Computed values

LAK on r2SCAN geometries gives an O atom (bonded to 2 In and 2 Zn; 3.40 Å from the defect) at an O vacancy (charge 0; the missing O was bonded to 2 In and 1 Zn; nearest metals Zn at 1.7 Å, In at 1.8 Å, In at 2.3 Å, Ga at 3.2 Å and Ga at 3.2 Å) in amorphous InGaZnO4 generated with a cooling rate of 270 K/ps (remark: such values missed their lab check; a learned potential made the glass) a C_Q (e²qQ/h) of ¹⁷O of 2.53 MHz.
LAK on r2SCAN geometries predicts that an O atom (bonded to 1 In and 2 Ga at 1.80 to 2.13 Å) in In-Ga-O in the amorphous phase (In:Ga at. ratio 1:2) (defect-free, melt-quenched sample 2) (remark: such values missed their lab check; a learned potential made the glass) has a C_Q (e²qQ/h) of ¹⁷O of 5.51 MHz.
HSE06 on r2SCAN geometries gives an O atom (bonded to 1 In, 1 Ga and 1 Zn at 1.86 to 2.13 Å) in amorphous In-Ga-Zn oxide (In:Ga:Zn = 1:1:2) (defect-free, quenched sample 5) (remark: such values missed their lab check; a learned potential made the glass) a C_Q (e²qQ/h) of ¹⁷O of 4.70 MHz.
HSE06 on r2SCAN geometries gives an O atom (bonded to 1 In and 3 Zn; 3.14 Å from the defect) at an O vacancy (charge 0; the missing O was bonded to 2 In and 2 Zn; nearest metals Zn at 1.8 Å, In at 1.9 Å, Zn at 2.2 Å, In at 2.5 Å and In at 2.9 Å) in amorphous In-Ga-Zn-O (In:Ga:Zn = 2:1:2) (remark: such values missed their lab check; a learned potential made the glass; it may ionize in a larger cell) a C_Q (e²qQ/h) of ¹⁷O of -2.09 MHz.
LAK on r2SCAN geometries gives an O atom (bonded to 1 In and 3 Zn; 2.80 Å from the defect) at interstitial H (charge +1; as a hydroxyl; nearest metals Zn at 2.3 Å, Zn at 2.4 Å, Zn at 2.5 Å, Zn at 2.6 Å and Zn at 2.7 Å) in In-Zn-O in the amorphous phase (In:Zn at. ratio 1:3) (remark: such values missed their lab check; a learned potential made the glass; the sign means little, as η is near 1) a C_Q (e²qQ/h) of ¹⁷O of -0.95 MHz.
LAK on r2SCAN geometries predicts that an O atom (bonded to 1 Ga and 3 Zn; 3.25 Å from the defect) at interstitial H (charge -1; as H on metal; nearest metals Zn at 1.7 Å, Zn at 1.7 Å, Zn at 2.9 Å, Ga at 3.0 Å and Zn at 3.3 Å) in amorphous In-Ga-Zn-O (In:Ga:Zn = 1:3:6) (remark: such values missed their lab check; a learned potential made the glass; usually not the lowest form at this charge; includes a lasting rearrangement of the glass; the sign means little, as η is near 1) has a C_Q (e²qQ/h) of ¹⁷O of 1.37 MHz.
LAK on r2SCAN geometries predicts that an O atom (neighbours Zn at 2.04 Å (which has 4 O), In at 2.16 Å (5 O), In at 2.25 Å (5 O), In at 2.27 Å (6 O); 2.88 Å from the defect) at an O vacancy (charge 0; the missing O was bonded to 2 In and 2 Ga; nearest metals Ga at 1.5 Å, Ga at 1.9 Å, In at 2.4 Å, In at 2.5 Å and Zn at 3.5 Å) in amorphous In-Ga-Zn oxide (In:Ga:Zn = 4:2:3) (remark: such values missed their lab check; a learned potential made the glass; it may ionize in a larger cell) has a C_Q (e²qQ/h) of ¹⁷O of -1.94 MHz and an EFG asymmetry parameter η of 0.39.
r2SCAN meta-GGA gives an O atom (bonded to 3 Ga at 1.86 to 1.91 Å) (the lower in coupling of 2 such) in Ga-Zn-O in the amorphous phase (Ga:Zn at. ratio 2:1) (defect-free, melt-quenched sample 2) (remark: such values missed their lab check; a learned potential made the glass) a C_Q (e²qQ/h) of ¹⁷O of 5.28 MHz and an EFG asymmetry parameter η of 0.41.
LAK on r2SCAN geometries predicts that an O atom (bonded to 3 In and 1 Zn; 3.13 Å from the defect) at an O vacancy (charge 0; the missing O was bonded to 2 In and 2 Zn; nearest metals Zn at 1.6 Å, In at 1.9 Å, In at 2.2 Å, Zn at 2.4 Å and In at 3.5 Å) in amorphous In-Ga-Zn oxide (In:Ga:Zn = 2:1:1) (remark: such values missed their lab check; a learned potential made the glass) has a C_Q (e²qQ/h) of ¹⁷O of 1.47 MHz.
HSE06 on r2SCAN geometries predicts that an O atom (bonded to 3 In; 2.68 Å from the defect) at an O vacancy (charge +2; the missing O was bonded to 3 In; nearest metals In at 2.2 Å, In at 2.3 Å, In at 2.3 Å, In at 3.6 Å and In at 3.6 Å) in In-Ga-O in the amorphous phase (In:Ga at. ratio 3:1) (remark: such values missed their lab check; a learned potential made the glass) has a C_Q (e²qQ/h) of ¹⁷O of 6.21 MHz.
LAK on r2SCAN geometries predicts that an O atom (bonded to 1 In, 1 Ga and 2 Zn at 1.89 to 2.33 Å) in amorphous In-Ga-Zn-O (In:Ga:Zn = 1:3:2) (defect-free, melt-quenched sample 2) (remark: such values missed their lab check; a learned potential made the glass; the sign means little, as η is near 1) has a C_Q (e²qQ/h) of ¹⁷O of -3.61 MHz.
LAK on r2SCAN geometries gives an O atom (bonded to 1 In and 2 Zn; 3.74 Å from the defect) at an O vacancy holding two H (charge +2; as one H on metal and a hydroxyl; the missing O was bonded to 1 In and 3 Zn; nearest metals Zn at 1.9 Å, Zn at 2.0 Å, Zn at 2.4 Å, In at 2.6 Å and Ga at 3.1 Å) in amorphous In-Ga-Zn-O (In:Ga:Zn = 1:1:4) (remark: such values missed their lab check; a learned potential made the glass) a C_Q (e²qQ/h) of ¹⁷O of 4.94 MHz.
HSE06 on r2SCAN geometries gives an O atom (bonded to 2 In and 1 Ga; 2.92 Å from the defect) at an O vacancy holding one H (charge -1; as H on metal; the missing O was bonded to 3 In and 1 Ga; nearest metals In at 1.6 Å, In at 1.7 Å, In at 2.5 Å, In at 3.3 Å and In at 3.4 Å) in amorphous In-Ga-Zn-O (In:Ga:Zn = 4:1:1) (remark: such values missed their lab check; a learned potential made the glass; it may ionize in a larger cell; metals trap two of the electrons, and in HSE06 such forms are almost never as stable as charge +1) a C_Q (e²qQ/h) of ¹⁷O of 4.76 MHz.
r2SCAN meta-GGA gives an O atom (bonded to 3 In and 1 Ga; 3.06 Å from the defect) at interstitial H (charge -1; as a hydroxyl; nearest metals Ga at 2.4 Å, In at 2.4 Å, Zn at 2.5 Å, Zn at 2.7 Å and In at 3.1 Å) in amorphous In-Ga-Zn oxide (In:Ga:Zn = 2:2:1) (remark: such values missed their lab check; a learned potential made the glass; metals trap two of the electrons, and in HSE06 such forms are almost never as stable as charge +1; includes a lasting rearrangement of the glass) a C_Q (e²qQ/h) of ¹⁷O of 1.20 MHz and an EFG asymmetry parameter η of 0.66.
r2SCAN meta-GGA gives an O atom (bonded to 2 In and 2 Ga at 1.87 to 2.33 Å) in amorphous In-Ga oxide (In:Ga = 1:1) (defect-free, quenched sample 4) (remark: such values missed their lab check; a learned potential made the glass) a C_Q (e²qQ/h) of ¹⁷O of -2.34 MHz and an EFG asymmetry parameter η of 0.76.